Simulation summary

crystal	space group	functional	result
Ru₄Sb₃AsS₄	P1	PET-OMAD-S (machine-learned potential)	VRH shear modulus G 86.22 GPa; E_VRH 214.2 GPa; frequency of the highest optical mode at Γ in the computed cell 423.6 cm-1; mixing enthalpy with respect to P21 RuAsS and P21 RuSbS 5.131 meV per atom; Voigt-Reuss-Hill Poisson ratio ν_VRH 0.242; polycrystalline P-wave velocity 5.753 km s⁻¹
Fe3Ga2SiGe3	Cmcm	SevenNet-0 (machine-learned potential)	VRH shear modulus G 25.87 GPa; E_VRH 72.15 GPa; frequency of the highest optical mode at Γ in the computed cell 370.2 cm-1; mixing enthalpy with respect to Cmcm Fe₃Ga₂Si₄ and Cmcm Fe₃Ga₂Ge₄ -8.369 meV per atom; Voigt-Reuss-Hill Poisson ratio ν_VRH 0.394; polycrystalline P-wave velocity 4.489 km s⁻¹
Fr2KYBr6	Fm-3m	DFT-PBEsol	VRH shear modulus G 4.85 GPa; E_VRH 13.16 GPa; elastic modulus C11 37.14 GPa; elastic modulus C12 4.34 GPa; elastic modulus C44 1.45 GPa
MnPt₂Ni₉	P3̄m1	MACE-MPA-0 (machine-learned potential)	VRH shear modulus G 93.32 GPa; E_VRH 243.1 GPa; elastic modulus C11 358.7 GPa; elastic modulus C12 147.5 GPa; elastic modulus C13 118.6 GPa; elastic modulus C33 357.6 GPa
Zr₄MoGe₃	I4/mcm	PET-OMat-S (machine-learned potential)	VRH shear modulus G 55.85 GPa; E_VRH 147.2 GPa; elastic modulus C11 242.3 GPa; elastic modulus C12 103.1 GPa; elastic modulus C13 66.32 GPa; elastic modulus C33 254.1 GPa
MnFe₅Ni₄	Pmmm	SevenNet-0 (machine-learned potential)	VRH shear modulus G 65.07 GPa; E_VRH 173.4 GPa; Voigt-Reuss-Hill Poisson ratio ν_VRH 0.332; polycrystalline P-wave velocity 5.470 km s⁻¹; speed of sound (shear waves, polycrystal) 2.740 km s⁻¹; elastic-constant Debye temperature TD 412.7 K
Sc3AgIn2	P4/mmm	PET-MAD-S 1.6 (machine-learned potential)	VRH shear modulus G 27.77 GPa; E_VRH 73.72 GPa; elastic modulus C11 90.78 GPa; elastic modulus C12 49.19 GPa; elastic modulus C13 68.85 GPa; elastic modulus C33 97.95 GPa
LaBiTe	Pnma	DFT-PBEsol	VRH shear modulus G 33.14 GPa; E_VRH 83.04 GPa; Voigt-Reuss-Hill Poisson ratio ν_VRH 0.253; polycrystalline P-wave velocity 3.473 km s⁻¹; speed of sound (shear waves, polycrystal) 1.997 km s⁻¹; elastic-constant Debye temperature TD 208.7 K